DFT results

Calculations on one Ar atom in amorphous phase of GeO<sub>2</sub> (at one cell's bottleneck, in a ring of 8 Ge and 8 O atoms, centred 2.09 Å from the nearest atom of the undisturbed glass, closest contact Ar to O 2.60 Å) with r2SCAN+rVV10 (remark: a learned potential made the glass) yield a jump length across the barrier of 5.3 Å, a greatest start-to-end displacement of an atom of the glass matrix in the activated hop of 0.3 Å, a single-hop migration barrier from the shallower site (coarser settings) of 1.06 eV and a hopping barrier for that one jump from its deeper minimum, using coarser settings of 1.12 eV. With r2SCAN+rVV10, we obtain for one H2 molecule in amorphous phase of ZrSiO<sub>4</sub> (at one cell's bottleneck, in a ring of 3 Zr, 3 Si and 6 O atoms, centred 1.27 Å from the nearest atom of the undisturbed glass, closest contact H to O 1.94 Å) (remark: a learned potential made the glass; bonds of the glass change) a jump length across the barrier of 2.5 Å, a greatest start-to-end displacement of an atom of the glass matrix in the activated hop of 0.5 Å, a single-hop migration barrier from the shallower site (coarser settings) of 0.35 eV and a hopping barrier for that one jump from its deeper minimum, using coarser settings of 0.52 eV.